DFT results

Within r2SCAN+rVV10, UTeO5 [Pbcm] is found to have a me* along c of 11 m_0. RbLiCN2 [P2/c] was studied in r2SCAN, where its electron effective mass perpendicular to the ab plane equals 0.69 m_0, its conduction-band effective mass along b equals 0.90 m_0 and its electron effective mass along [100] equals 1.1 m_0. PdSnS4 [P2/m] was studied in r2SCAN+rVV10, where its conduction-band effective mass along b equals 0.36 m_0, its effective mass of electrons at an angle of 8° to [10−1] equals 0.43 m_0 and its effective mass of electrons at an angle of 9° to [101] equals 0.55 m_0. Within r2SCAN+rVV10, ordered Rb1.5K0.5AuAs [Pm] is found to have a conduction-band effective mass along b of 0.18 m_0, an effective mass of electrons at an angle of 14° to [10−1] of 0.59 m_0 and an effective mass of electrons at an angle of 12° to [101] of 0.82 m_0.